DFT results

With SevenNet-l3i5 (machine-learned potential), we obtain for rhombohedral W3SeO12 in R-3, #148 a GH of 95.64 GPa, a Hill Young's modulus EH of 202.6 GPa, a max. Γ phonon freq. (computed cell) of 1055 cm⁻¹, an excess enthalpy over a mechanical mixture of R-3c WO3 and R-3c SeO3 of 11.94 meV per atom, a Poisson's ratio νH in the Hill approximation of 0.059 and a vL (polycrystal) of 5.489 km/s.
Calculations on orthorhombic ZrTi3Ta2Ge4 in Amm2, #38 with r2SCAN yield a mean atomic volume of 17 Å^3/atom.
With HSE06, we obtain for neutral antisite Zn on the Al sublattice (site 2 of 2) in tetragonal WZnAl2 in I-4m2, #119 (36-atom cell) a DOS near EF (about ±0.4 eV) of 0.176 states/eV per atom.
Calculations on orthorhombic Hf2ZrCrN4 in Pmmm, #47 with HSE06 yield a DOS near EF (about ±0.4 eV) of 0.230 states/eV per atom, a spin polarisation near the Fermi level of 0.93 %, a GH of 172.7 GPa, a Hill Young's modulus EH of 421.2 GPa, a maximum atom-resolved spin moment of 2.931 Bohr magnetons and a Poisson's ratio νH in the Hill approximation of 0.219.
With r2SCAN+rVV10, we obtain for Pt substituting for Ni in rhombohedral Fe3Co3Ni2 in R-3m, #166 (12.5% Pt) a DOS near EF (about ±0.4 eV) of 0.878 states/eV per atom, a spin polarisation near the Fermi level of -68.47 %, a net spin magnetisation per cell of 61.15 Bohr magnetons and a maximum atom-resolved spin moment of 2.967 Bohr magnetons.
Calculations on Ta substituting for Zr (11-fold site) in hexagonal Hf2Zr7 in P-62m, #189 (1 in 21) with PBEsol yield a DOS near EF (about ±0.4 eV) of 1.172 states/eV per atom.
With r2SCAN+rVV10, we obtain for a (11-20)-oriented surface of rhombohedral NiPtO3 in R-3, #148 (5.1 Å film) (remark: not the ground state) a vacuum work function of 6.8 eV.
Calculations on Cl substituting for O (site 3 of 11) in Magnéli phase Ti6O11 (1 in 22) with PBEsol yield a DOS near EF (about ±0.4 eV) of 0.556 states/eV per atom, a spin polarisation near the Fermi level of 17.85 %, a net spin magnetisation per cell of 2.327 Bohr magnetons and a maximum atom-resolved spin moment of 0.312 Bohr magnetons.